Computed values

MgIrZn2 (No. 139), (100) surface, film 7.6 angstroms in thickness by MACE-MPA-0 (machine-learned potential) → surface energy per unit area 1.26 J m⁻²